Computed values

Crystal & System & Method & Remark & Ionisation energy (from the bulk band edge, mean of both faces) [eV] \\
\hline
a free-standing (211) film of 5 cation layers cut from antipolar orthorhombic (Pbca) HfO2 & indexed on a 10.0 × 5.2 × 5.0 Å cell, with 3 HF taken up on each face per 89 Å² cell & one-shot HSE06 on r2SCAN+rVV10 orbitals and geometries & this method missed its lab check; sensitive to the arrangement of H; the k-mesh can miss a band edge & 8.80 \\